HSE06 run on CaPuI6 (space group R-3) finished: theoretical band gap = 1.20 eV
r2SCAN run on Pt₄RhFe₅ (space group No. 47) finished: theoretical band gap = 0.00 eV
r2SCAN run on Pd₂Ni₄Sc₂B (space group No. 123) finished: theoretical band gap = 0.00 eV
HSE06 run on Nb₂EuRa₃O₉ (space group No. 164) finished: theoretical band gap = 0.62 eV
HSE06 run on C14H13AgBF4N5 (space group P-1) finished: theoretical band gap = 3.19 eV
HSE06 run on CuMgSi₂P₄ (space group No. 82) finished: theoretical band gap = 0.00 eV
r2SCAN run on CuDyPbSe₃ (space group No. 62) (remark: 4f levels left out) finished: theoretical band gap = 1.50 eV
HSE06 run on C4H9N4Sb (space group P-1) finished: theoretical band gap = 3.52 eV